Calculated properties

With hybrid DFT (HSE06), we obtain for V_Ti^0 (site 2 of 2) in ordered Hf0.2Ti0.8C in R-3m (40-atom simulation cell) a density of states within about 0.4 eV of the Fermi level of 0.199 states/eV per atom.
Calculations on Cd_Pd (site 1 of 3) in Pd2Au3Cu in C2/m (1-in-12 replacement) with MACE-MPA-0 (machine-learned potential) yield a substitution energy of -0.56 eV.
Calculations on CoAgCu(1 1 0) surface in C2/m (10.1 Å thick layer) with r²SCAN+rVV10 yield a work function of 4.07 eV.
Calculations on W2NiP3(1 0 0) surface in C2/m (12.1 Å thick layer) with rev-vdW-DF2 yield a density of states within about 0.2 eV of the Fermi level of 0.586 states/eV per atom.
With DFT (r2SCAN), we obtain for As substituting for Se in HgGa2S2Se2 in C2 (25% As) a lattice constant a of 7.755 Å, a lattice constant b of 10.77 Å, a lattice constant c of 5.550 Å, a mean distance from the doped site to its 3 nearest neighbours of 2.471 Å and a change in volume per atom of -0.567 %.
Calculations on Ag3Cu in P4/nmm with EAM (force field) yield a volume of 15.7 Å³/atom.
Calculations on La4OsRhFe2Si8 in Cm with MACE-MPA-0 (machine-learned potential) yield a bulk modulus of 105 GPa.
With DFT (r2SCAN), we obtain for La2BiO2 in I4/mmm a density of states within about 0.4 eV of the Fermi level of 0.151 states/eV per atom.
Calculations on MgCd4S3Te2(1 0 0) surface in I-4m2 (8.6 Å thick layer) with hybrid DFT (HSE06) yield an ionization energy of 5.90 eV.
Calculations on a neutral Fe vacancy in LiLa2FeO6 in R-3 (40-atom cell) with r²SCAN+rVV10 (remark: not the ground state) yield a calculated widest gap near the Fermi level of 0.667 eV and a calculated gap between filled and empty levels of 0.667 eV.
With WC, we obtain for V_Y^0 (next to 3 S and 3 Se) in Y3SeS2 in P-3m1 (24-atom host supercell, chemical potentials taken from the elemental phases) (remark: doubtful: it includes the strain energy of another functional's geometry) a defect formation energy of 1.23 eV.
With WC, we obtain for RhCo4Pt3(0 1 0) surface in C2/m (6.6 Å thick layer) a work function of 4.62 eV.